At the PBEsol at r2SCAN's lattice level, a defect pair of magnesium on the gallium site and manganese on the gallium site in GaN (charge -1, Cs symmetry, local vibrational mode: the highest of 4, mainly a stretch of N-Mg, in a phonon gap) (remark: its lab check passed, but had no case like this) shows a harmonic vibrational frequency of 479 1/cm. At the rev-vdW-DF2 level, the band of the Si-O stretch of OH bonded to Si (mixed with the motion of the slab's own bonds; one mode per cell) at the reacting site before the step O-HfCl3* + MeOH → O-HfCl2(OMe)* + HCl (earlier: HfCl4 binds at O-H and loses Cl as HCl) on OH-terminated α-cristobalite SiO2(101) with 4.9 single Si-OH groups per nm² (1.6 nm² surface cell) (remark: such values missed their lab check in r2SCAN+rVV10) shows a harmonic frequency of 946 1/cm.